DFT results

At the r2SCAN+rVV10 level, a shorted MIM capacitor with a wurtzite Al0.67Sc0.33N(0001) dielectric and Pt(111) electrodes (8 cation planes thick, ordered alloy with zigzag chains of the rarer cation, fcc Pt strained to fit the film, single domain, with 1/3 O added for each outermost cation at its top interface, polarized toward the top interface) (remark: not checked against measurements; an interface reacted; includes any change in the interface's reconstruction) shows an uncorrected oxygen incorporation energy at the stoichiometric interface with respect to O2 at 0 K of -3.11 eV per O added.
At the LDA on r2SCAN+rVV10 geometries level, a shorted MIM capacitor with a wurtzite AlN(0001) dielectric and Pt(111) electrodes (8 cation planes thick, fcc Pt strained to fit the film, single domain, with 1/3 O added for each outermost cation at its top interface, polarized away from the top interface) (remark: not checked against measurements; an electrode reconstructed; an interface reacted; an electrode reconstructed in the reference capacitor; includes any change in the interface's reconstruction) shows an uncorrected oxygen incorporation energy at the stoichiometric interface with respect to O2 at 0 K of -2.57 eV per O added.
According to LDA on r2SCAN+rVV10 geometries, (001)-oriented polar orthorhombic Hf0.5Zr0.5O2 (space group Pca2_1) between short-circuited oxygen-terminated RuO2(100) electrodes (8 cation planes thick, ordered alloy, rutile RuO2 strained to fit the film, abrupt single-domain model, polarization counted from cubic fluorite, with 1 O added for each outermost cation at its top interface, polarized away from the top interface) (remark: not checked against measurements; an energy is sensitive to spin; the reference film became distorted at an interface; includes any change in the interface's reconstruction) has an uncorrected oxygen incorporation energy at the stoichiometric interface with respect to O2 at 0 K of 0.17 eV per O added.